According to HSE, AuHoSTe (#156) (remark: 4f levels left out) has a computed minimum direct band gap of 1.87 eV.
According to r²SCAN, La5Sb4Te (#71) has a modulus of rigidity (G) of 32 GPa and a modulus of elasticity in tension of 82 GPa.
At the r2SCAN+rVV10 level, GeTeZr (#129) shows a weighted surface energy of the Wulff shape of 0.55 J/m2, an area fraction of the dominant facet family in the Wulff shape of 68 %, a flatness of the Wulff construction of 4.72, a particle elongation (Gibbs–Wulff construction) of 1, a Wulff shape sphericity Ψ of 0.64 and an E_f of a 5 nm nanoparticle of -0.771 eV atom⁻¹.
According to GGA-PBEsol, AlFe3Si2 (#123) has a ρ of 6.58 g/cm³, a decomposition energy (negative if stable) of 3 meV atom⁻¹ and a DOS at the Fermi level of 0.64 per eV per atom.
According to r2SCAN+rVV10, a neutral S vacancy in Ir2S7 (#11) has a ΔM_tot per vacancy of 0.00 μB.
According to r²SCAN, the (001) surface of Sc3Ge2 (P4/mbm) has an adsorption energy of intact NH3 (r²SCAN) of -1.02 eV.
According to r²SCAN, BNi3Si (#12) has a net magnetization of 0.00 Bohr magnetons per atom.
According to r2SCAN+rVV10, STaTe (#11) has a formation energy of -0.79 eV atom⁻¹.
At the r2SCAN+rVV10 level, B26N27Pd (#1) shows a computed Eg of 0.56 eV.
According to r²SCAN, MoNb17O36Ti6 (#1) (remark: the magnetic order is undecided) has a net magnetization of 0.02 Bohr magnetons per atom.
According to r2SCAN+U, La4O22Si4Ti5 (#12) has a bulk modulus B of 156 GPa.
At the r²SCAN level, a (4-3-11)-oriented surface of Lu3Pt4 (#148) shows an E_surf of 1.39 J/m2.